r²SCAN+rVV10 gives the reaction O-SiMe2Cl* + H2O → O-SiMe2(OH)* + HCl (co-reactant's ligand exchange; following O-H* + SiMe2Cl2 → O-SiMe2Cl* + HCl; the grafted Si is bonded to one O of the surface) on α-cristobalite SiO2(101) with 4.9 single silanols per nm² (1.63 nm² cell) a highest occupied level of the slab relative to the vacuum level after the reaction and removal of any gaseous product of -7.67 eV, an energy of the slab's lowest unoccupied state relative to the vacuum level after reaction and removal of any gas-phase product of -1.39 eV and a change in slab dipole per cell along the outward normal from before to after the step, once any volatile product has left of -0.11 e Å.

r²SCAN+rVV10 gives the etch step (*Ge)GeF3 + H2O(g) → *GeH + GeF3(OH)(g) (H2O breaking the last Ge-Ge back bond) on Ge(111), with one H on each top Ge atom (1.25 nm² cell) (remark: its k-points omit Γ, so the gap may be too wide) an energy of the highest occupied state of the initial slab, referenced to vacuum of -5.56 eV, an energy of the lowest unoccupied state of the initial slab, referenced to vacuum of -4.08 eV and a highest occupied energy level of the slab relative to vacuum after the reaction step and removal of any gaseous product of -4.69 eV.

r²SCAN+rVV10 gives the etch step (*N)SiF3 + H2O(g) → *NH + SiF3(OH)(g) (H2O breaking the last Si-N back bond; once the site has reacted with 2 HF) on a-Si$_3$N$_4$ with 4.3 NH$_2$/nm² and 4.3 NH/nm² (at the Si atom initially coordinated to three F at 1.58, 1.58 and 1.58 Å and one N at 1.67 Å, breaking the 1.67 Å bond, 1.16 nm² supercell) (remark: its edge-sharing tetrahedra may be unusually reactive; one patch of a glass that a learned potential made; one site of one small amorphous model; the surface is metastable, as it has a lower form) a highest occupied energy level of the slab relative to vacuum after the reaction step and removal of any gaseous product of -4.45 eV, a slab LUMO energy vs. vacuum after reaction, with any gas-phase product removed of -0.76 eV and a dipole moment change Δμ$_z$ per cell (z pointing out of the surface, after minus before the step, any volatile product removed) of 0.44 e Å.

r²SCAN+rVV10 gives the reaction Si-H* + AlMe3 → Si-AlMe2* + CH4 (ligand exchange on a hydrogen-ended surface) on silicon (110) surface with one Si–H bond per top-layer atom (cell area 1.25 nm²) (remark: its k-points omit Γ, so the gap may be too wide) an energy of the slab's highest occupied state with respect to vacuum prior to reaction of -5.31 eV, an E$_{LUMO}$ of the slab vs. vacuum (before the step) of -3.23 eV and a highest occupied level of the slab relative to the vacuum level after the reaction and removal of any gaseous product of -5.12 eV.